DFT results

## corundum-type Mg₄Nb₂O₉
r2SCAN results
volumetric mass density: 4.39 g cm⁻³
E_hull (compound itself excluded from the hull): -16 meV/atom
cohesive energy per atom: 6.02 eV per atom

## KTlSe3 (P21/c)
r2SCAN results
volumetric mass density: 4.85 g cm⁻³
E_hull (compound itself excluded from the hull): 44 meV/atom
cohesive energy per atom: 2.70 eV per atom

## monoclinic Pt₂V₈O₁₅ (#15)
r2SCAN+U results
volumetric mass density: 6.48 g cm⁻³
E_hull (compound itself excluded from the hull): 226 meV/atom

## GeSiO4 (P3121)
r2SCAN results
volumetric mass density: 3.49 g cm⁻³
E_hull (compound itself excluded from the hull): 42 meV/atom